G0W0@r2SCAN gives ScIn5GaAl5TeS17 [P1] a calculated excess of the least direct gap over the band gap by G0W0, before the exciton of 0.02 eV.

G0W0@r2SCAN gives Ca3Cd2O5 [C2/m, monoclinic] a calculated excess of the least direct gap over the band gap by G0W0, before the exciton of 0.30 eV.

G0W0@r2SCAN predicts that Sc3RhS6 [R3, rhombohedral] has a calculated excess of the least direct gap over the band gap by G0W0, before the exciton of 0.06 eV.

G0W0@r2SCAN predicts that SmTaO4 [C2/c] (remark: 4f levels left out) has a calculated excess of the least direct gap over the band gap by G0W0, before the exciton of 0.17 eV.

G0W0@r2SCAN predicts that Zr3SnO8 [P-43m, cubic] has a calculated excess of the least direct gap over the band gap by G0W0, before the exciton of 0.05 eV.

G0W0@r2SCAN predicts that TiSi2O6 [C2, monoclinic] has a calculated excess of the least direct gap over the band gap by G0W0, before the exciton of 0.08 eV.

G0W0@r2SCAN predicts that Dy2NCl3 [Pbcn, orthorhombic] (remark: 4f levels left out) has a calculated excess of the least direct gap over the band gap by G0W0, before the exciton of 0.06 eV.

G0W0@r2SCAN predicts that Ca4Ta2O9 [P-3c1, trigonal] has a calculated excess of the least direct gap over the band gap by G0W0, before the exciton of 0.00 eV.

G0W0@r2SCAN gives Lu15IrO24 [R-3, rhombohedral] a calculated excess of the least direct gap over the band gap by G0W0, before the exciton of 0.02 eV.

G0W0@r2SCAN predicts that brannerite-type MgV2O6 [C2/m] has a calculated excess of the least direct gap over the band gap by G0W0, before the exciton of 0.02 eV.

G0W0@r2SCAN gives tetragonal scheelite bismuth vanadate a calculated excess of the least direct gap over the band gap by G0W0, before the exciton of 0.06 eV.

G0W0@r2SCAN predicts that lime (calcium oxide) has a calculated excess of the least direct gap over the band gap by G0W0, before the exciton of 0.45 eV.

G0W0@r2SCAN gives Sn3Si2O(PO4)6 [R-3, rhombohedral] a calculated excess of the least direct gap over the band gap by G0W0, before the exciton of 0.00 eV.

G0W0@r2SCAN predicts that LaTiSbO6 [P2/m, monoclinic] has a calculated excess of the least direct gap over the band gap by G0W0, before the exciton of 0.04 eV.

G0W0@r2SCAN gives rock-salt strontium oxide [Fm-3m, cubic] a calculated excess of the least direct gap over the band gap by G0W0, before the exciton of 0.13 eV.

G0W0@r2SCAN gives Li12Mo6O23Se [P1, triclinic] a calculated excess of the least direct gap over the band gap by G0W0, before the exciton of 0.04 eV.

G0W0@r2SCAN predicts that Al2CS [Pna2_1, orthorhombic] has a calculated excess of the least direct gap over the band gap by G0W0, before the exciton of 0.00 eV.

G0W0@r2SCAN predicts that CsDySeS [P6_3mc, hexagonal] (remark: 4f levels left out) has a calculated excess of the least direct gap over the band gap by G0W0, before the exciton of 0.71 eV.

G0W0@r2SCAN predicts that Ca2CdO3 [C2/m, monoclinic] has a calculated excess of the least direct gap over the band gap by G0W0, before the exciton of 0.27 eV.

G0W0@r2SCAN predicts that Sr2Bi2O5 [Pnma, orthorhombic] has a calculated excess of the least direct gap over the band gap by G0W0, before the exciton of 0.05 eV.

G0W0@r2SCAN gives Dy4O5S [P2/m] (remark: 4f levels left out) a calculated excess of the least direct gap over the band gap by G0W0, before the exciton of 0.00 eV.